Computed values

According to HSE06 on r²SCAN geometries, Cu substituting for Ga at the Ga core of an intrinsic (vacancy-type) Frank partial in gallium(III) arsenide in No. 216 (b = 1/3⟨111⟩, ξ = ⟨110⟩, SF plane (111), best core geometry from the search, supercell length 16.0 Å per defect along the line) (remark: the same calculation in r2SCAN missed its lab check in Si) has a binding energy to the dislocation (positive = attractive) at a Fermi level 0.1 eV above the VBM of 1.85 eV and a binding energy to the dislocation (positive = attractive) at a Fermi level 1.22 eV above the VBM of 0.69 eV. At the dielectric-dependent r²SCAN hybrid on r²SCAN geometries level, Cl_i at the undissociated 60° dislocation core in silicon in No. 227 (Burgers vector 1/2⟨110⟩, line along ⟨110⟩, glide plane (111), core structure: glide set, with a 5/7 ring and its core atoms paired along the line, one defect per 15.4 Å of line) (remark: the same calculation in r2SCAN missed its lab check) shows a binding energy to the dislocation in charge state +1 (positive = attractive) of 2.52 eV. According to HSE06 on r²SCAN geometries, Si on the C sublattice at the Si-terminated core of the 90° basal-plane Shockley partial in silicon carbide in No. 186 (4H polytype, Burgers vector 1/3⟨1-100⟩, line along ⟨11-20⟩, glide plane (0001), core structure: glide set, with the single-period reconstruction, one defect per 12.3 Å of line) (remark: the same calculation in r2SCAN missed its lab check in Si) has a binding energy to the dislocation in charge state 0 (positive = attractive) of 2.38 eV and a binding energy to the dislocation in charge state +1 (positive = attractive) of 3.11 eV.